| Formula | Space group | System | Method | Remark | Result |
|---|---|---|---|---|---|
| VSe2 | P-3m1 | - | LDA | not the ground state | near-Fermi-level density of states (DOS, window half-width ≈ 0.2 eV) 0.785 states/eV per atom; ⟨v_F⟩ 3.122 10⁵ m/s; maximum atom-resolved spin moment 0.002 μ_B |
| orthorhombic NiGe | Pnma | - | RPBE | - | near-Fermi-level density of states (DOS, window half-width ≈ 0.2 eV) 0.313 states/eV per atom |
| Si₂WZr(010) | Pmc2₁ | 10.0 Å thick film | GGA-PBEsol | - | near-Fermi-level density of states (DOS, window half-width ≈ 0.2 eV) 0.691 states/eV per atom |
| Ir₂Si₂TaZr(100) | Pmn2₁ | 5.8 Å thick film | GGA-PBEsol | - | near-Fermi-level density of states (DOS, window half-width ≈ 0.2 eV) 0.865 states/eV per atom |
| GeMo₂Si₅V(010) | Cm | 6.8 Å thick film | GGA-PBEsol | - | near-Fermi-level density of states (DOS, window half-width ≈ 0.2 eV) 0.731 states/eV per atom; spin polarization ratio near the Fermi energy -5.78 %; maximum atom-resolved spin moment 0.965 μ_B |
| nickel monosilicide(100) | Pmmn | 8.9 Å thick film | GGA-PBEsol | - | near-Fermi-level density of states (DOS, window half-width ≈ 0.2 eV) 0.377 states/eV per atom |
| HfTi3 | P4/mmm | (110) surface, 4.2 Å film | r2SCAN+SOC | - | near-Fermi-level density of states (DOS, window half-width ≈ 0.2 eV) 1.250 states/eV per atom |
| NiPdSi₂ | Pmm2 | - | GGA-PBEsol | - | near-Fermi-level density of states (DOS, window half-width ≈ 0.2 eV) 0.286 states/eV per atom; ⟨v_F⟩ 6.155 10⁵ m/s; isotropic shear modulus μ (Hill approximation) 44.21 GPa; Hill-averaged Young's modulus 122.5 GPa; ν_H 0.386; aggregate compressional wave velocity V_P 5.728 km/s |
| CdPb(11-20) | R-3m | 10.1 Å thick film | LDA | - | near-Fermi-level density of states (DOS, window half-width ≈ 0.2 eV) 0.529 states/eV per atom |
| VS2 | P-3m1 | - | LDA | - | near-Fermi-level density of states (DOS, window half-width ≈ 0.2 eV) 0.685 states/eV per atom; ⟨v_F⟩ 3.428 10⁵ m/s |
| IrLaP(110) | I4₁md | 4.4 Å thick film | GGA-PBEsol | - | near-Fermi-level density of states (DOS, window half-width ≈ 0.2 eV) 0.576 states/eV per atom |
| AgLi₂Sn(110) | Fm-3m | 6.7 Å thick film | GGA-PBE | doubtful | near-Fermi-level density of states (DOS, window half-width ≈ 0.2 eV) 0.403 states/eV per atom |
| MoW | Cmme | - | GGA-PBEsol | - | near-Fermi-level density of states (DOS, window half-width ≈ 0.2 eV) 0.550 states/eV per atom; ⟨v_F⟩ 7.364 10⁵ m/s |
| GeMoSi | I4mm | - | GGA-PBEsol | - | near-Fermi-level density of states (DOS, window half-width ≈ 0.2 eV) 0.125 states/eV per atom |
| MoTi(100) | Cmmm | 6.3 Å thick film | LDA | - | near-Fermi-level density of states (DOS, window half-width ≈ 0.2 eV) 1.544 states/eV per atom |
| gamma-CuTi(110) | - | 8.8 Å thick film | r²SCAN | - | near-Fermi-level density of states (DOS, window half-width ≈ 0.2 eV) 0.714 states/eV per atom |
| h-Al₂Ti | - | - | AM05 | - | near-Fermi-level density of states (DOS, window half-width ≈ 0.2 eV) 0.435 states/eV per atom |
| HfSi₂Zr(010) | Pmc2₁ | 5.3 Å thick film | GGA-PBE | - | near-Fermi-level density of states (DOS, window half-width ≈ 0.2 eV) 1.048 states/eV per atom |
| C₃Hf₂Zr(10-10) | P-3m1 | 11.4 Å thick film | WC | - | near-Fermi-level density of states (DOS, window half-width ≈ 0.2 eV) 0.481 states/eV per atom |
| titanium monosilicide(110) | Fm-3m | 5.3 Å thick film | GGA-PBEsol | - | near-Fermi-level density of states (DOS, window half-width ≈ 0.2 eV) 0.815 states/eV per atom |
| MoReS4 | Cm | - | PBE+D3(BJ) | - | near-Fermi-level density of states (DOS, window half-width ≈ 0.2 eV) 0.447 states/eV per atom |
| D023 zirconium trialuminide(100) | I4/mmm | 4.0 Å thick film | LDA | - | near-Fermi-level density of states (DOS, window half-width ≈ 0.2 eV) 0.655 states/eV per atom |
| HfNbS₄ | P2/m | sheet, 1-layer slab | rev-vdW-DF2 | doubtful | near-Fermi-level density of states (DOS, window half-width ≈ 0.2 eV) 0.424 states/eV per atom |
| anti-rutile dititanium nitride(001) | - | 9.1 Å thick film | WC | - | near-Fermi-level density of states (DOS, window half-width ≈ 0.2 eV) 0.890 states/eV per atom |
| CNTi₂(110) | P4/mmm | 4.2 Å thick film | GGA-PBEsol | - | near-Fermi-level density of states (DOS, window half-width ≈ 0.2 eV) 0.374 states/eV per atom |
| Al₂Cu | - | (110) film, t ≈ 8 Å, outermost Al atoms replaced with Sn | GGA-PBEsol | doubtful | near-Fermi-level density of states (DOS, window half-width ≈ 0.2 eV) 0.316 states/eV per atom |
| HfZr(11-20) | P-6m2 | 8.0 Å thick film | GGA-PBE | doubtful | near-Fermi-level density of states (DOS, window half-width ≈ 0.2 eV) 0.946 states/eV per atom |
| AlCo | P-6m2 | - | GGA-PBEsol | - | near-Fermi-level density of states (DOS, window half-width ≈ 0.2 eV) 0.666 states/eV per atom; ⟨v_F⟩ 4.407 10⁵ m/s; spin polarization ratio near the Fermi energy -11.65 %; maximum atom-resolved spin moment 0.626 μ_B |
| fcc titanium | - | - | r²SCAN | - | near-Fermi-level density of states (DOS, window half-width ≈ 0.2 eV) 1.485 states/eV per atom; ⟨v_F⟩ 3.726 10⁵ m/s |
| Fe₂Ni(10-10) | P-3m1 | 7.0 Å thick film | GGA-PBE | - | near-Fermi-level density of states (DOS, window half-width ≈ 0.2 eV) 0.930 states/eV per atom; spin polarization ratio near the Fermi energy -44.92 %; maximum atom-resolved spin moment 2.789 μ_B |
| TiNiCuZn | P4mm | (110) surface, 4.3 Å film | GGA-PBEsol | - | near-Fermi-level density of states (DOS, window half-width ≈ 0.2 eV) 0.969 states/eV per atom |
| LiBeIrCu | F-43m | - | GGA-PBE | doubtful | near-Fermi-level density of states (DOS, window half-width ≈ 0.2 eV) 0.223 states/eV per atom |